Computed values

formula	case	functional	remark	smallest-magnitude principal value of the ¹⁷⁷Hf hyperfine tensor [MHz]	principal component of A(¹⁷⁷Hf) with the second-largest magnitude [MHz]	principal component of A(¹⁷⁷Hf) with the largest absolute value [MHz]
ferroelectric orthorhombic HfO2	nitrogen on the oxygen site complexed with silicon on the hafnium site, charge 0, spin 1/2, on the O site with 3 Hf at a mean 2.10 Å, about C1 symmetry, nucleus: Hf with 6 O at 2.11 to 2.29 Å and 1 N at 2.29 Å, 2.29 Å from the atom with the most spin	HSE06	this charge is never the stable one; the electron may be partly the host's own; the isotropic part lacks core polarization	-22.4	-22.6	-24.4